r2SCAN+rVV10 predicts that MnSbSe$_2$I (C2/m) (calculated at 300 K) has a median phonon MFP for thermal transport of 10 nm, a median group speed of heat-conducting phonon modes of 1.6 km s⁻¹ and a τ$_{median}$ of heat-conducting phonons of 6.5 ps.

r2SCAN+SOC predicts that valence-band holes in Sr$_4$HfTi$_3$O$_{12}$ (Cmmm) has a 900 K Seebeck coefficient when doped to 1e+18 carriers per cubic centimeter of 844 μV K⁻¹, a 900 K Seebeck coefficient when doped to 1e+19 carriers per cubic centimeter of 646 μV K⁻¹, a 900 K Seebeck coefficient when doped to 1e+20 carriers per cubic centimeter of 447 μV K⁻¹ and a 900 K Seebeck coefficient when doped to 1e+21 carriers per cubic centimeter of 250 μV K⁻¹.